Simulation summary

Crystal & Symmetry & Case & Theory & Remark & Result \\
\hline
dialuminum trisulfide & C2/m & neutral Al vacancy (6-fold site), 60 atoms/cell & r²SCAN & - & mean outward shift of the defect site's first shell of neighbours 0.058 Å; largest shift of a host atom 0.126 Å \\
Ni2 Pt1 Ti2 & - & (100)-cut slab, approximately 10 Å thick, indexed in the ordered unit cell, with Pd on the outermost Ni sites & PBEsol & - & mean distance to the nearest neighbour 2.461 Å; height between the outermost atoms 8.910 Å; distance from a replaced site to the nearest atom of the rest of the film 2.525 Å \\
NaCr5Se8 & C2/m & - & PBEsol & doubtful: it relaxed to a cell whose proportions differ from the given one's by over 8% & largest spin moment on one atom 2.934 μB \\
Hf2 Ir1 O8 W1 & Cmmm & neutral W antisite on the Hf site, 24 atoms/cell & r²SCANh & - & calculated widest gap near the Fermi level 0.641 eV; calculated gap between filled and empty levels 0.641 eV; net spin moment of the cell 2 μB; largest spin moment on one atom 0.992 μB \\
Al4 Ba2 Ga3 Ge1 & P-4m2 & neutral interstitial Ga, 40 atoms/cell & r²SCAN & - & largest shift of a host atom 1.129 Å \\
C8 Nb2 Si3 W3 & P3m1 & - & rMGGAC & - & density of states within about 0.4 eV of the Fermi level 0.425 states/eV per atom \\
Tl2MnSnTe4 & I-42m & (100) surface, 8.4 Å film & PBEsol & not the ground state & surface energy 0.20 J/m² \\
Au1 Sb1 Sr2 (110) & Fm-3m & 13.7 Å thin film & HSE06 & - & mean distance to the nearest neighbour 3.334 Å; distance between the film's outermost nuclei 11.22 Å; shortest distance between two atoms 3.267 Å \\
ordered Hf$_{0.75}$Zr$_{0.25}$O$_{2}$ & P-42m & - & TM & doubtful: it includes the strain energy of another functional's geometry & energy of mixing from ZrO2 and HfO2 in the P4/nbm structure 1.742 meV/atom \\
Ba2 Lu2 O5 & Ima2 & P replacing O (site 1 of 3), 1-in-20 replacement & DD-r²SCANH & - & calculated widest gap near the Fermi level 3.285 eV; calculated gap between filled and empty levels 3.285 eV; net spin moment of the cell 1 μB; largest spin moment on one atom 0.587 μB \\
S3 Sn1 Sr1 & R-3 & - & MACE-MPA-0+D3(BJ) (machine-learned potential) & - & energy of formation -1.19 eV per atom \\
As1 Bi1 In2 & P-4m2 & - & r²SCAN & - & lattice constant a 4.535 Å; lattice constant c 6.471 Å \\
As1 Hf2 Si1 Te2 & P-4m2 & two-dimensional structure, 1 layer thick & r²SCAN+D3(BJ) & - & cleavage energy 0.45 J/m² \\
RhPt5Pd4 & P4/mmm & (110) surface, 3.9 Å film & r²SCAN+SOC & - & density of states within about 0.2 eV of the Fermi level 1.546 states/eV per atom \\
Rh2Ni3 & - & (0001) film, about 10 Å thick ({111} on the underlying cubic axes) & LDA & - & calculated band gap 0.00 eV \\
Ca1 Ga4 Ni1 (001) & Pmma & 13.6 Å thin film & PBEsol & - & surface energy 0.80 J/m² \\